We ran PBEsol on HSE06 geometries on a vacancy–lanthanum defect pair (Va_O–La_Hf) in ordered Hf0.5Zr0.5O2 (space group Pc, monoclinic) (polar orthorhombic phase, Hf and Zr in alternate (001) planes, charge -2, spin 1/2, on the O site with 2 Hf and 1 Zr at a mean 2.11 Å, about C1 symmetry, nucleus: Zr with 6 O at 2.05 to 2.38 Å, 5.06 Å from the atom with the most spin) (remark: not checked against measurements) and found that its quadrupole coupling eQVzz/h of ⁹¹Zr is -36.4 MHz.